Simulation summary

MoTlLiBr6 (P-3)
functional: r2SCAN+U+rVV10 shifted to the HSE06 gap
refractive index at 589 nm (across c): 2.41
refractive index at 589 nm (along c): 2.06

Rb3Bi2SbTe6 (C2/m)
functional: r2SCAN shifted to the HSE06 gap+SOC
refractive index at 589 nm (along b): 4.24
refractive index at 589 nm (nearly perpendicular to the ab plane): 3.91
refractive index at 589 nm (at 5° from a): 4.30

C30H30ClNO6S (P1)
functional: r2SCAN+rVV10 shifted to the HSE06 gap
refractive index at 589 nm (at 45° from a): 1.62
refractive index at 589 nm (at 13° from b): 1.77
refractive index at 589 nm (at 40° from c): 1.86

PuCdNaCl6 (P-31c)
functional: r2SCAN+rVV10 shifted to the HSE06 gap
refractive index at 589 nm (across c): 1.73
refractive index at 589 nm (along c): 1.69

ThAlCsS4 (P21/m)
functional: r2SCAN+rVV10 shifted to the HSE06 gap
refractive index at 589 nm (perpendicular to the ab plane): 2.26
refractive index at 589 nm (along b): 2.33
refractive index at 589 nm (along a): 2.35

UTl2Se2S2 (Immm)
functional: r2SCAN shifted to the HSE06 gap+SOC
refractive index at 589 nm (along a): 3.09
refractive index at 589 nm (along b): 2.70
refractive index at 589 nm (along c): 3.29

K2Sn2Si2O7 (P-3m1)
functional: r2SCAN shifted to the HSE06 gap
refractive index at 589 nm (across c): 2.03
refractive index at 589 nm (along c): 1.82

Ga2SnCl8 (C2/m)
functional: r2SCAN+rVV10 shifted to the HSE06 gap
refractive index at 589 nm (along b): 1.84
refractive index at 589 nm (at 35° from c): 1.94
refractive index at 589 nm (at 21° from a): 1.95

KPH2Cl8 (P-1)
functional: r2SCAN+rVV10 shifted to the HSE06 gap
refractive index at 589 nm (at 23° from a): 1.77
refractive index at 589 nm (at 10° from b): 1.77
refractive index at 589 nm (at 40° from c): 1.84

Na2KPO3S (Cm)
functional: r2SCAN shifted to the HSE06 gap
refractive index at 589 nm (along b): 1.65
refractive index at 589 nm (at 17° from c): 1.65
refractive index at 589 nm (at 55° from a): 1.76

apatite-type Ca5P3O12Br
functional: r2SCAN shifted to the HSE06 gap
refractive index at 589 nm (across c): 1.73
refractive index at 589 nm (along c): 1.75
expt.: refractive index = 1.682 (apatite, at 589 nm, in the basal plane), refractive index = 1.694 (apatite, at 589 nm, along c)

CrCs2Cl5 (P4/mmm)
functional: r2SCAN+U+rVV10 shifted to the HSE06 gap
refractive index at 589 nm (across c): 1.76
refractive index at 589 nm (along c): 1.78

UO2Br2 (Pnma)
functional: r2SCAN shifted to the HSE06 gap
refractive index at 589 nm (along a): 2.16
refractive index at 589 nm (along b): 2.73
refractive index at 589 nm (along c): 2.15

Cd3Mg2TeS4 (I-4m2)
functional: r2SCAN+rVV10 shifted to the HSE06 gap
refractive index at 589 nm (across c): 2.46
refractive index at 589 nm (along c): 2.44

C16H12Cl4N2O2 (C2/c)
functional: r2SCAN+rVV10 shifted to the HSE06 gap
refractive index at 589 nm (at 12° from a): 1.62
refractive index at 589 nm (at 36° from c): 2.17
refractive index at 589 nm (along b): 2.36

PaCaRb2Te4 (P2/m)
functional: r2SCAN+rVV10 shifted to the HSE06 gap
refractive index at 589 nm (at 35° from c): 2.30
refractive index at 589 nm (along b): 2.45
refractive index at 589 nm (at 17° from a): 2.50